Simulation summary

According to HSE06, hexagonal Mo1 Te2 (P63/mmc, #194) has an assured HSE06 hole DOS effective mass of 1.46 m_e and an in-plane ⟨m_h*⟩ (HSE06) of 0.94 m_e.